Calculated properties

Mg17CdAl11 in Cm | r2SCAN | mean atomic volume: 19.9 Å³ per atom
η-Nb4Ni2C | r2SCAN | bulk modulus B0: 220 GPa
orthorhombic TaNi2Ru in Cmcm, No. 63, (001) surface plane | r2SCAN | work function φ: 4.97 eV
monoclinic Y2GaSn in P2_1/m, No. 11, (111) surface plane | PBEsol | E_surf: 1.09 J/m2